{"formula": "Sr2PtAl", "sg": "R3m", "xc": "HISS", "near-Fermi-level density of states (DOS, window half-width ≈ 0.4 eV) [states/eV per atom]": 0.654}